At the r2SCAN meta-GGA level, Br2HfI4In2 [C2/m, No. 12] (+3% biaxial strain parallel to (100), zero out-of-plane strain) shows a total energy per atom referenced to zero strain of 4.955 meV atom⁻¹ and a half-trace of the in-plane stress tensor (compression negative) of 0.631 GPa.

At the GFN1-xTB (tight binding) level, SnGe [C2/m] (-3.6% biaxial strain in the (010) plane, other dimensions held) shows a total energy per atom referenced to zero strain of 60.66 meV atom⁻¹ and a half-trace of the in-plane stress tensor (compression negative) of -15.05 GPa.

According to r²SCAN+D3(BJ), GeH3Cl [Cmc21] (-1% biaxial strain in the (001) plane) has a total energy per atom referenced to zero strain of 0.137 meV atom⁻¹ and a half-trace of the in-plane stress tensor (compression negative) of -0.146 GPa.

According to CHGNet 0.3.0 (machine-learned potential), CrMo5Ta6 [Immm, No. 71] (+3% biaxial strain parallel to (010), zero out-of-plane strain) has a total energy per atom referenced to zero strain of 33.79 meV atom⁻¹ and a half-trace of the in-plane stress tensor (compression negative) of 10.11 GPa.

According to PET-OMat-S (machine-learned potential), Sc4SeTe2 [R-3m, No. 166] (under biaxial strain of -0.5% in the (11-20) plane) has a total energy per atom referenced to zero strain of 0.465 meV atom⁻¹ and a half-trace of the in-plane stress tensor (compression negative) of -0.610 GPa.

According to r2SCAN meta-GGA, BrCl5Rb2Ti [I4mm, No. 107] (uniaxially strained by +2.25% along [110]) has a total energy per atom referenced to zero strain of 0.493 meV atom⁻¹ and a uniaxial stress (tension positive) of 0.340 GPa.

According to MACE-MPA-0+D3(BJ) (machine-learned potential), rhombohedral BiFeO3 [R3c] (+5.4% shear strain between [0001] and [11-20]) has a total energy per atom referenced to zero strain of 5.688 meV atom⁻¹ and a shear component of the stress tensor of 2.603 GPa.

According to PET-MAD-S 1.6 (machine-learned potential), As3Be4Cs [P4/mmm, No. 123] (uniaxially strained by -1.5% along [001]) has a total energy per atom referenced to zero strain of 0.839 meV atom⁻¹ and a uniaxial stress (tension positive) of -0.972 GPa.

According to r²SCAN+SOC, zinc polonide (ZnPo) [P63mc, No. 186] (under biaxial strain of +2% in the (0001) plane) has a total energy per atom referenced to zero strain of 6.073 meV atom⁻¹ and a half-trace of the in-plane stress tensor (compression negative) of 1.466 GPa.

According to SevenNet-0 (machine-learned potential), NbNiRu2 [P4/mmm, No. 123] (-3.6% biaxial strain parallel to (100), zero out-of-plane strain) has a total energy per atom referenced to zero strain of 61.47 meV atom⁻¹ and a half-trace of the in-plane stress tensor (compression negative) of -20.91 GPa.

According to SevenNet-l3i5 (machine-learned potential), Ta9Ir [C2/m] (-1% uniaxial strain along [010]) has a total energy per atom referenced to zero strain of 0.578 meV atom⁻¹ and a uniaxial stress (tension positive) of -1.013 GPa.

At the MACE-MPA-0 (machine-learned potential) level, copper(I) gallium oxide (CuGaO2) [Pna21, No. 33] (under biaxial strain of -2.4% in the (010) plane) shows a total energy per atom referenced to zero strain of 3.760 meV atom⁻¹ and a half-trace of the in-plane stress tensor (compression negative) of -1.977 GPa.

According to SevenNet-l3i5 (machine-learned potential), Co4Hf3V [P4/mmm, No. 123] (under biaxial strain of -2% in the (001) plane) has a total energy per atom referenced to zero strain of 3.363 meV atom⁻¹ and a half-trace of the in-plane stress tensor (compression negative) of -1.564 GPa.

At the WC level, CuAu-ordered Ga2PAs [P-4m2] (+1% biaxial strain in the (001) plane) shows a total energy per atom referenced to zero strain of 1.659 meV atom⁻¹ and a half-trace of the in-plane stress tensor (compression negative) of 1.209 GPa.

At the MACE-MPA-0 (machine-learned potential) level, CaO8Pd4 [R-3m, No. 166] (under biaxial strain of +3% in the (0001) plane) shows a total energy per atom referenced to zero strain of 19.49 meV atom⁻¹ and a half-trace of the in-plane stress tensor (compression negative) of 7.103 GPa.

At the r2SCAN meta-GGA level, BaCr2O5 [Pmmn] (+4.5% uniaxial strain along [001]) shows a total energy per atom referenced to zero strain of 3.796 meV atom⁻¹ and a uniaxial stress (tension positive) of 2.015 GPa.